We ran vdW-DF-C09 on FeCoF4 [Cmmm] (-2.4% uniaxial strain along [010]) and found that its calculated VBM–CBM gap is 0.00 eV.
When hexagonal VWS₄ [P-6m2, No. 187] is calculated with MS2, the DOS near E_F (about ±0.2 eV) is 0.151 states/eV per atom, the DOS spin polarization near E_F is -54.19 % and the highest spin moment of any atom is 0.818 μB.
We ran LDA (VWN) on epsilon-TiO (remark: doubtful: it includes the strain energy of another functional's geometry) and found that its total energy with respect to the C2/m structure is -69.90 meV atom⁻¹.
When tetragonal ordered Cu₂Sb₀.₅As₀.₅ [P4mm, No. 99] (+0.75% biaxial strain in the (001) plane) is calculated with LDA, the DOS near E_F (about ±0.2 eV) is 0.340 states/eV per atom.
We ran PBEsol on orthorhombic InAlAsSb [Pmm2, No. 25] (+1.2% uniaxial strain along [001]) and found that its unit-cell edge length a is 4.283 Å, its b-axis lattice constant is 4.324 Å, its unit cell dimension c is 6.179 Å, its D_calc is 4.911 g/cm3, its mean NN distance is 2.587 Å and its minimum first-shell distance around In is 2.657 Å.
We ran PBEsol on a two-dimensional crystal of LuTlAsCl (remark: doubtful) and found that its E_vac − E_CBM is 3.24 eV.
We ran r2SCAN on orthorhombic SrCaSi [Pnma, No. 62] and found that its directionally averaged hole effective mass (harmonic mean) is 0.497 m_0.
We ran PET-OMat-S (machine-learned potential) on monoclinic Zr₅CN₄ [C2/m, No. 12] (-0.8% biaxial strain in the (100) plane) and found that its E_strained − E_unstrained is 2.154 meV atom⁻¹ and its direction-averaged in-plane stress σ_ip (positive for tension) is -3.583 GPa.
When trigonal ordered Si₀.₅Ge₀.₅ [P3m1, No. 156] (at 4 GPa) is calculated with PBE, the unit-cell edge length a is 3.899 Å, the unit cell dimension c is 12.79 Å, the D_calc is 3.973 g/cm3, the mean NN distance is 2.371 Å, the minimum first-shell distance around Ge is 2.388 Å and the distance from Ge to its farthest first-shell neighbor is 2.458 Å.
When Pd2Ni2PtSi3 [Pm] is calculated with r2SCAN, the DOS near E_F (about ±0.2 eV) is 0.432 states/eV per atom.
When trigonal In₈WSSe₆ [P3m1, No. 156] is calculated with r2SCAN+rVV10, the atomic volume is 28.0 A^3/atom.
We ran PBE+D3(BJ) on TiPtS2Se2 [P2/m] and found that its atomic volume is 19.7 A^3/atom.